{"formula": "Au1 Pd2 Tl1", "sg": "#123", "xc": "SCAN", "remark": "doubtful: it includes the strain energy of another functional's geometry", "energy relative to the Fm-3m order [meV/atom]": 33.48}
{"formula": "Al1 Fe14 Sn1", "sg": "#65", "xc": "HSE06", "density of states within about 0.4 eV of the Fermi level [states/eV per atom]": 0.409, "spin polarisation near the Fermi level [%]": -43.97, "largest spin moment on one atom [μB]": 3.106}
{"formula": "Ag1 Au1 Cu6 Zn4", "sg": "#139", "xc": "r²SCAN", "theoretical band gap [eV]": 0.00}
{"formula": "CrIrTe", "sg": "Cmcm", "case": "at 4 GPa", "xc": "HSE06+D3(BJ)", "volume [Å³ per atom]": 17.6}